First-principles data

Crystal  Symmetry  Case  Functional  Density of states within about 0.4 eV of the Fermi energy [states/eV per atom]
rhombohedral Rh3Ti4  R-3, no. 148  neutral interstitial C, 28-atom supercell  r2SCAN-L  0.989